Calculated properties

missing O atom with 2 H atoms added, near the boundary of amorphous SiO₂ on amorphous InGaZnO₄, 1.6 Å from interface 1 on the amorphous SiO₂ side by TASK (remark: one site in one model; the passivant doesn't stay bonded at the defect; includes a wider rearrangement of the stack; its depth differs with its charge; the same calculation in HSE06 missed its lab check) -> +4/+2 trap level above the valence band edge of amorphous InGaZnO₄ 1.22 eV
the aqueous cleavage of the Si-N bond of Si(CH3)(NH2)2-NHSiH3 (a cluster model of SiCN) by HF with H3O⁺, 3 further explicit waters, etchant at 1 mol/L, its parts already together, associative path by PBE0-D3(BJ)/SMD//B3LYP-D4 (remark: this method missed its lab check) -> ΔG of the reactant complex vs. separated reactants (25 °C) -43.6 kJ/mol, ΔG‡(TS1) vs. separated reactants (Si–F formation, 25 °C) -24.5 kJ/mol, relative Gibbs energy of intermediate 1 (adduct, 25 °C, separated reactants = 0) -98.2 kJ/mol, relative Gibbs energy of the adduct INT2 (25 °C, separated reactants as zero) -54.6 kJ/mol, G_rel of the 3rd intermediate (adduct, T = 25 °C, zero at isolated reactants) -81.7 kJ/mol, G(product complex) − G(separated reactants) at 25 °C -135.3 kJ/mol
β-Si₃N₄(0001) surface terminated with 6.0 NH₂ and 6.0 NH per nm², band of the N-H stretch of weakly hydrogen-bonded NH bonded to two Si (one mode per cell) at the reacting site before the step N-H* + SiMe3Cl → N-SiMe2Cl* + CH4, 1.5 nm² surface cell by r2SCAN+rVV10 -> mean length of the bonds involved in the stretch 1.021 Å, Cartesian IFC between the bonded atoms in the bond direction 38.1 eV/Å², hydrogen-bonding distance r(H···N) 2.24 Å
isolated neutral Pd–Cd atom pair, CM-frame energies, classical scattering off the repulsive wall of the lowest electronic state found by scalar-relativistic Hartree-Fock (remark: not checked against measurements) -> momentum transfer cross-section σmt at a collision energy of 100 eV 5.34 Å², momentum transfer cross-section σmt at a collision energy of 300 eV 3.38 Å², momentum transfer cross-section σmt at a collision energy of 1000 eV 1.89 Å², momentum transfer cross-section σmt at a collision energy of 3000 eV 1.04 Å²
amorphous 3:1:2 indium-gallium-zinc oxide, O atom (bonded to 4 In at 2.17 to 2.34 Å), defect-free, melt-quenched sample 4 by HSE06 on r2SCAN geometries (remark: such values missed their lab check; a learned potential made the glass) -> ¹⁷O quadrupole coupling constant (C_Q) 2.36 MHz
dissociation of an isolated MoO₂Cl molecule into MoOCl and O⁻ upon capture of a free electron by B2GP-PLYP-D3(BJ)//ωB97X-D3(BJ) (remark: not checked against measurements) -> thermochemical threshold at 0 K 5.11 eV
Ru adatom on Ru/Si-terminated Pnma Ru2Si(010), non-reconstructed surface by r2SCAN + transition-state theory with r2SCAN vibrations (remark: this method missed its lab check on pure metals' adatoms; its lowest form is Ru on Si's site plus Si adatom; may include the magnetism of the slab's underside; uses lower magnetic states in which it wasn't relaxed; this ideal face wouldn't be stable in equilibrium) -> lg D_defect (D in cm²/s, 300 °C, ⊥ [100]) -9.6, common logarithm of the surface mass-transport product δD (cm³/s) across [100] in stoichiometric material at 100 °C -39.6, common logarithm of the surface mass-transport product δD (cm³/s) across [100] in stoichiometric material at 300 °C -28.7, common logarithm of the surface mass-transport product δD (cm³/s) across [100] in stoichiometric material at 400 °C -25.6
post-reaction complex in the gas-phase reaction of MoOF₄ with Si(NH₂)₃ to give MoOF₃ and SiF(NH₂)₃, doublet; second reactant: a molecular model of a K centre, which is a threefold Si with an unpaired electron; surface modeled: silicon nitride by r2SCAN-D4//ωB97X-D3(BJ) (remark: not checked against measurements) -> relative enthalpy ΔH at 298 K (isolated reactants taken as zero) -364.3 kJ/mol
Ge (Fd-3m), primary Ge recoil, one simulation of a primary knock-on atom with 4 bonds to germanium, 0 K cell of 144 atoms, launched with 32.6 eV roughly 3° off [110] and 37° from head-on toward a bonded neighbor, launch line passing 0.2 Å from the germanium atom 4.0 Å ahead by r2SCAN molecular dynamics -> PKA kinetic energy at t = 6.09 fs 30.68 eV, PKA kinetic energy at t = 8.6 fs 28.76 eV, PKA kinetic energy at t = 12.54 fs 25.10 eV, PKA kinetic energy at t = 18.22 fs 22.22 eV, PKA kinetic energy at t = 27.14 fs 19.58 eV, PKA kinetic energy at t = 39.27 fs 12.54 eV
amorphous In-Ga oxide (In:Ga = 1:1), Ga atom (neighbours O at 1.85, 1.87 and 1.88 Å; H at 1.54 Å; nearest metal Ga at 3.00 Å; 1.54 Å from the defect) at an O vacancy holding one H (charge -1; as H on metal; the missing O was bonded to 2 In and 1 Ga; nearest metals In at 1.8 Å, In at 2.1 Å, Ga at 2.1 Å, In at 3.7 Å and Ga at 3.7 Å) by HSE06 on r2SCAN geometries (remark: such values missed their lab check; a learned potential made the glass; metals trap two of the electrons, and in HSE06 such forms are almost never as stable as charge +1) -> ⁷¹Ga quadrupole coupling C_Q (eQV_zz/h) -24.4 MHz, ηQ 0.64
an adlayer of Me-amd on Sc/Si-terminated ScSi(010) (axes c < a < b), 1.16 nm² cell, Me-amd: N,N'-dimethylacetamidinate by rev-vdW-DF2 (remark: a forced packing, past saturation) -> electron work function at a surface coverage of 4.3 nm⁻² 2.42 eV, average Bader charge per adsorbate at a coverage of 4.3 nm⁻² -0.72 e
twinned bicrystal of MnP-type NiSi with nitrogen in the interstices of its (011) twin boundary, boundary loaded with 3.01 solute atoms per nm² by PBEsol + Landauer transport (remark: the same calculation in r2SCAN missed its lab check on pure metals' clean boundaries; the solute changed the boundary's structure; may not be converged) -> added area-specific resistance vs. the undoped boundary 0.080 fΩ m², Sharvin-corrected specific resistance 1.86 fΩ m², mean electron reflectivity 51.5 %, Landauer G/A 0.2765 ×10¹⁵ S/m²
cyclic adsorbate cyclo[CH₂CH₂CH₂CH₂CH₂CH₂] on an Ir(211) slab by detailed balance with unit sticking on rev-vdW-DF2 (remark: this method missed its lab check on binding energies) -> log₁₀ of the desorption rate coefficient in s⁻¹ at 200 °C 6.4, log₁₀ of the desorption rate coefficient in s⁻¹ at 300 °C 8.0, log₁₀ of the desorption rate coefficient in s⁻¹ at 400 °C 9.0
ordinary bond between two Si atoms near the SiO₂/Si(001) boundary in model 3, d = 1.6 Å into Si from interface 1, site coordinated by 1 O and 3 Si atoms by r²SCAN (remark: one site in one model; one charge is only metastable; the same calculation in HSE06 missed its lab check) -> E(+1/0) − EV, with EV of Si -1.22 eV
monoclinic P21/c ZrO₂ with 6.25% cation-site Al doping and 1.56% of O sites vacant for charge compensation, epitaxially strained to the (111) plane of the polar phase at +3% biaxial strain, in its own lowest-energy orientation, single Zr₃₀Al₂O₆₃ SQS by LDA (remark: not checked against measurements) -> pseudocubic short-axis length 4.942 Å, median of the three pseudocubic lattice parameters 5.088 Å, longest edge of the pseudocubic cell 5.282 Å
interstitial Cl in amorphous InGaZnO4 (cooled at 3 K/ps), at a site where it rests at charge -1 as a chloride ion, with Cl bonded to In at 2.64 Å, Ga at 2.65 Å, Fermi level at the conduction band minimum, against ½Cl2 by HISS (remark: a learned potential made the glass; not checked against measurements; one site in one model) -> formation energy of the defect in the -1 charge state -1.55 eV
aqueous equilibrium [TeOF5]⁻ + HF ⇌ [TeF6(OH)]⁻ by ωB97M-V/SMD//B3LYP-D4 with no outer waters (remark: not checked against measurements, and ωB97M-V/SMD's mean absolute error on binding constants is 8.1 log units) -> log K at 25 °C -10.6, ΔrG⦵(25 °C) 60.7 kJ/mol
wet-etch step in which aqueous OH⁻ breaks the Si-O bond of the SiO₂ cluster model Si(OH)₂F-OSi(OH)₃, 4 additional explicit water molecules, 1 M etchant, associative mechanism by r2SCAN-D4/SMD//B3LYP-D4 (remark: this method missed its lab check) -> free energy of activation ΔG_act (25 °C, max. rise from reactants or any prior minimum) 37.6 kJ/mol, log10 of the reaction rate per bond in 1/s from the Eyring equation at 25 °C with 1 M etchant 6.2
gas-phase dissociation InMe2(dmp)⁻ (rearranged) → InMe(dmp) + CH3⁻, dmp: 3-dimethylaminopropyl by ωB97M-V//ωB97X-D3(BJ) (remark: not checked against measurements; the ion is at best metastable; a dipole-bound anion wouldn't show in this basis) -> dissociation energy D_0 2.39 eV
tetragonal (P42/nmc) ZrO2 with Ge on 3.12% of the cation sites, stress-free, one quasi-random Zr31GeO64 cell by PBEsol (remark: the same calculation in r2SCAN+rVV10 missed its lab check) -> energy difference from the polar Pca2_1 phase, E − E(Pca2_1) 0.2 meV per formula unit
amorphous form of Ga₂O₃, O atom (bonded to 3 Ga at 1.86 to 2.00 Å), defect-free, melt-quenched sample 1 by LAK on r2SCAN geometries (remark: such values missed their lab check; a learned potential made the glass) -> ¹⁷O quadrupole coupling constant (C_Q) 6.03 MHz
LuCuAs2 (P4/nmm), r2SCAN structure by PBEsol + Boltzmann transport with a constant mean free path (remark: not checked against measurements) -> relative resistivity change in a transverse magnetic field (orbital effect, averaged over three axes, B times mean free path of 100 T nm) 2.5 %, relative resistivity change in a transverse magnetic field (orbital effect, averaged over three axes, B times mean free path of 1000 T nm) 77 %, three-axis-averaged longitudinal orbital magnetoresistance at Bλ = 100 T·nm 1.5 %, three-axis-averaged longitudinal orbital magnetoresistance at Bλ = 1000 T·nm 19 %
wurtzite AlN, Li incorporated on the Al sublattice, neutral defect with 2 unpaired electrons by r²SCAN (remark: rough, as its electronic state depends on the k-points) -> d_Li–N (2 nearest N) 1.93 Å, Li–N stretching force constant for the 2 nearest N neighbors 3.1 eV/Å², 3rd shortest Li–N interatomic distance 2.16 Å, Li–N bond-stretching force constant k (3rd closest N atom) 0.7 eV/Å², Li–N distance (4th nearest N atom) 2.22 Å, Li–N stretching force constant for the 4th nearest N atom 0.2 eV/Å²
α-cristobalite SiO₂(101) surface with 4.9 single silanol groups per nm², I atom (in H2HfI2N; bonded to Hf; one of 2 alike) of the adsorbed product of the step O-HfI3* + NH3 → O-HfI2(NH2)* + HI (earlier: HfI4 binds at O-H and loses I as HI), adsorption density 0.61 nm⁻² by r2SCAN+rVV10 (remark: the product may have lower forms) -> I-Hf bond distance 2.72 Å, perpendicular height above the outermost heavy atom of the adsorbate-free substrate 3.0 Å
H-substituted O site in an a-SiO₂ stack with Mo(110) electrodes on both sides and 1.8 more O per square nanometre, 1.1 Å from the outermost atomic plane of the electrode at interface 1, coordinated by 2 Mo and 1 Si, 8.9×10¹³ cm⁻² by PBEsol (remark: one site in one model; the defect moves or rebonds away from this site; includes a wider rearrangement of the stack; only its sign was checked against measurements) -> ΔΦB,n (> 0 when the effective work function increases) 0.15 eV
LuAgSn (P-62m), r2SCAN structure by LAK + Boltzmann transport with a constant mean free path (remark: the same calculation in r2SCAN missed its lab check; so anisotropic that a polycrystal's value can lie far from the mean) -> weak-field ordinary Hall coefficient at 295 K with the magnetic field along the a axis -25.3 ×10⁻¹⁰ m³/C, ordinary weak-field Hall coefficient at 295 K with the field along the c axis (negative for electron-like carriers) 51.1 ×10⁻¹⁰ m³/C, ordinary Hall coefficient R0 in the weak-field limit at 295 K, averaged over directions (negative for electron-like carriers) 0.143 ×10⁻¹⁰ m³/C
EtCpH adsorbed on Ni(111), EtCpH: 1-ethylcyclopentadiene by detailed balance with unit sticking on r2SCAN+rVV10//rev-vdW-DF2 (remark: the same calculation in rev-vdW-DF2 missed its lab check on binding energies) -> log₁₀ of the desorption rate coefficient in s⁻¹ at 200 °C -2.4, log₁₀ of the desorption rate coefficient in s⁻¹ at 300 °C 1.2, log₁₀ of the desorption rate coefficient in s⁻¹ at 400 °C 3.7
a single Ru adatom on bare InP(110) by PBEsol (remark: the same calculation in r2SCAN+rVV10 missed its lab check on barriers; the adatom is metastable, as it's lower once it enters or rearranges the surface; it may sink or react before it hops; it lies within the top layers, so is no ordinary adatom; assumes that the spin changes freely along the path) -> ΔE_hop, easy direction 0.625 eV, ΔE_hop, second easiest direction 1.840 eV
amorphous In-Ga mixed oxide with a molar In-to-Ga ratio of 2:1, O atom (bonded to 2 In and 1 Ga; 2.48 Å from the defect) at interstitial H (charge +1; as a hydroxyl; nearest metals Ga at 2.5 Å, Ga at 2.6 Å, In at 2.7 Å, In at 2.8 Å and In at 2.9 Å) by HSE06 on r2SCAN geometries (remark: such values missed their lab check; a learned potential made the glass) -> ¹⁷O quadrupole coupling constant (C_Q) 5.51 MHz
the gas-phase dissociative ionization e⁻ + VO(OMe)2 → V(OMe)2 + O⁺ + 2 e⁻ by r2SCAN-D4//ωB97X-D3(BJ) (remark: not checked against measurements) -> thermochemical threshold at 0 K 20.11 eV
the gas-phase reaction Ga(acac)3 → Ga(acac)2 + acac, acac: acetylacetonato by PBE0-D3(BJ) (remark: not checked against measurements) -> bond dissociation enthalpy at 298 K 376.7 kJ/mol, ΔrS(298 K, 1 bar) 209 J/(mol K)
hydrogenated amorphous carbon (a-C:H, 36 at.% H, C₉₆H₅₄ cell), one CH4 molecule, lowest-energy interstitial site of one cell, centre 2.79 Å from the nearest pristine host atom, shortest nonbonded contact H···H 2.20 Å, static configuration by r2SCAN+rVV10 (remark: the glass is a bond-switching model) -> 13th highest harmonic frequency of the guest (host atoms fixed) 110 cm^-1, 14th highest harmonic frequency of the guest (host atoms fixed) 80 cm^-1